Simulation summary

| Formula | Space group | Theory | Result |
|---|---|---|---|
| RhPdPtCu | P4mm | r2SCAN meta-GGA | EFG V_zz (Rh) -3.70 ×10²¹ V/m²; quadrupole asymmetry parameter for rhodium 0.00; EFG V_zz (Pd) 1.69 ×10²¹ V/m²; quadrupole asymmetry parameter for palladium 0.00; magnitude of the Pd quadrupole coupling constant 26.9 MHz; position of the highest-frequency peak in the palladium NQR spectrum 8.07 MHz |
| monoclinic strontium indium niobium oxide (SrInNbO₅) | C2/c | r2SCAN meta-GGA | EFG V_zz (Sr) 9.71 ×10²¹ V/m²; quadrupole asymmetry parameter for strontium 0.29; magnitude of the Sr quadrupole coupling constant 71.6 MHz; position of the highest-frequency peak in the strontium NQR spectrum 11.9 MHz; EFG V_zz (In) 6.16 ×10²¹ V/m²; quadrupole asymmetry parameter for indium 0.12 |